Simulation summary

isolated slab with 6 metal-atom layers built from bulk ferroelectric Pca21 ZrO2 in the (001) orientation, polar axis c, with 1 × (O replaced by N on the positive face and H⁺ added on the negative face) per 27 Å² cell by one-shot HSE06 on r²SCAN+rVV10 orbitals and geometries (remark: not checked against measurements) => surface energy (mean of both faces, relative to the crystal and free NH3 and H2O at 0 K) 2.2 J/m², formation energy relative to bulk monoclinic P21/c and gas-phase NH3 and H2O at 0 K 660.3 meV per cation, total energy of the corresponding bulk phase relative to the bulk m-phase (P21/c) 62.4 meV per cation
c-HfO2 (110) slab in vacuum (Fm-3m, 3 cation layers), bare, held to its symmetry by PBEsol on r²SCAN+rVV10 geometries (remark: not checked against measurements; keeps its phase only while its symmetry is held) => surface energy (mean of both faces) 1.8 J/m², ΔE vs. bulk monoclinic (P21/c) 1585.1 meV per cation, magnitude of the vacuum-level offset between the two faces 0.00 eV
a free-standing (101) film of 4 cation layers cut from rutile (P42/mnm) TiO2, bare by one-shot HSE06 on r²SCAN+rVV10 orbitals and geometries (remark: not checked against measurements) => surface energy (mean of both faces) 1.1 J/m²
dinickel silicide (Ni2Si) (#62), (011) face, outer planes as cut: Ni2/Ni2/Ni2/Si2 at depths of 0.0/0.3/1.2/1.4 Å, axes: 5.0 × 3.7 × 7.0 Å by r²SCAN+rVV10//rev-vdW-DF2 (remark: not checked against measurements) => surface energy (at mid-range chemical potentials) 3.0 J/m²
trimolybdenum silicide (Mo3Si) (#223), (111) face, outer planes as cut: Mo3/Si/Mo3/Si at depths of 0.0/0.7/1.4/2.1 Å by optB88-vdW//rev-vdW-DF2 (remark: not checked against measurements) => surface energy (at mid-range chemical potentials) 3.2 J/m²
unsupported ultrathin film of alpha-phase Al2O3 (corundum, R-3c) consisting of 4 cation layers parallel to (11-20), indexed on a 4.8 × 4.8 × 13.0 Å cell, bare by LDA on r²SCAN+rVV10 geometries (remark: not checked against measurements) => surface energy (mean of both faces) 2.4 J/m², energy relative to the bulk α (corundum, R-3c) phase 665.6 meV per cation, magnitude of the vacuum-level offset between the two faces 0.00 eV
a free-standing (111) film of 8 cation layers cut from polar orthorhombic (Pca21) Hf0.5Zr0.5O2, polar axis c, Hf and Zr in alternate planes, with 1 × (OH⁻ added on the positive face and H⁺ added on the negative face) per 45 Å² cell by LDA on r²SCAN+rVV10 geometries (remark: not checked against measurements) => surface energy (mean of both faces, relative to the crystal and free H2O at 0 K) 1.1 J/m², relative energy ΔE taking the bulk m-phase (P21/c) and isolated H2O at 0 K as zero 244.2 meV per cation, total energy of the corresponding bulk phase relative to the bulk m-phase (P21/c) 43.3 meV per cation, reaction energy relative to the bare film per pair of charges added to the surfaces, with uptake of H2O (negative if favorable) -3.112 eV
tantalum disilicide (TaSi2) (#181), (10-10) face, outer planes as cut: Si2/Si/Ta2/Si at depths of 0.0/0.7/1.4/2.2 Å by RPBE//rev-vdW-DF2 (remark: not checked against measurements) => surface energy (at mid-range chemical potentials) 1.8 J/m²
substrate-free SnO2 film (tetragonal rutile, P42/mnm) with (101) orientation and 6 layers of cations, with 1 × (O added as a peroxide) on each face per 27 Å² cell by r²SCAN+rVV10 (remark: not checked against measurements) => surface energy (mean of both faces, relative to the crystal and free O2 at 0 K) 2.4 J/m², ΔE vs. bulk rutile (P42/mnm) + free O2 at 0 K 670.9 meV per cation, surface peroxide formation energy E_f per extra O atom (bare slab reference, O2 reservoir, negative if favorable) 0.747 eV, magnitude of the vacuum-level offset between the two faces 0.00 eV, ionization energy shift with respect to the bare film (referenced to the bulk band edge, average of both faces) 0.86 eV
β-Ga2O3(-201) slab in vacuum (6 cation layers, bulk space group C2/m), indexed on a 12.2 × 3.0 × 5.8 Å cell, 2×1 cell, with 2 × (O replaced by NH) on each face per 45 Å² cell by r²SCAN on r²SCAN+rVV10 geometries (remark: not checked against measurements) => surface energy (mean of both faces, relative to the crystal and free NH3 and H2O at 0 K) 1.4 J/m², energy relative to the bulk β (C2/m) phase and free NH3 and H2O at 0 K 331.6 meV per cation, reaction energy relative to the bare film per O replaced by NH, with NH3 consumed and H2O released (negative if favorable) 0.478 eV
wolfram (W) (#229), (7 7 -2) surface plane, unreconstructed, vicinal to (110) by LDA on rescaled PBEsol geometries (remark: not checked against measurements) => surface energy 3.9 J/m²
unsupported w-GaN(10-10) film (P6_3mc, 6 cation layers), 2×1 cell, with 2 HCl taken up on each face per 33 Å² cell by PBEsol on r²SCAN+rVV10 geometries (remark: not checked against measurements) => surface energy (mean of both faces, relative to the crystal and free HCl at 0 K) -0.9 J/m², 0 K formation energy E_form relative to wurtzite bulk (P63mc) and HCl(g) -151.5 meV per cation, [E(slab + n HCl) − E(bare slab) − n E(HCl)]/n -2.735 eV
aluminium (Al) (#225), (132) face, unreconstructed, vicinal to (111) by RPBE on rescaled PBEsol geometries (remark: not checked against measurements) => surface energy 0.9 J/m²; vs experimental value: Al (Fm-3m): mean surface energy 1.14 J/m² (in ultra high vacuum or helium)
(110) slab in vacuum with 5 cation layers cleaved from bulk α-PbO2-type GeO2 (space group Pbcn), indexed on a 4.3 × 5.3 × 4.8 Å cell, bare by one-shot HSE06 on r²SCAN+rVV10 orbitals and geometries (remark: not checked against measurements) => surface energy (mean of both faces) 1.3 J/m², total energy minus that of the bulk rutile (P42/mnm) phase 379.4 meV per cation, bulk energy difference ΔE (parent crystal minus P42/mnm rutile) 115 meV per cation
AlPd (#198), (210) face, outer planes as cut: AlPd/Pd/Al/Al at depths of 0.0/0.2/0.3/0.4 Å by rev-vdW-DF2 (remark: not checked against measurements) => surface energy 1.7 J/m²